Simulation summary

[r2SCAN+rVV10] otherwise H-passivated (110) surface of Si, band of the scissor of SiH2 bonded to Cl and Ge (one mode per cell) at the reacting site before the step SiH2Cl* → SiH* + HCl(g) (at two bonded surface atoms (Ge-SiH2Cl and Ge-H)), simulation cell of 1.3 nm²: ω_harm = 927 cm⁻¹, harmonic frequency ω of the deuterated analog (D for H) = 670 cm⁻¹